First-principles data

TM run on scandium gallium aluminum nitride (ScGa2Al2N5) (R3m) finished: hole mass (harmonic mean over directions) = 0.690 m_e
hybrid DFT (HSE06) run on copper mercury gallium telluride (CuHg2GaTe4) (I-4) finished: electron effective mass = 0.04 electron masses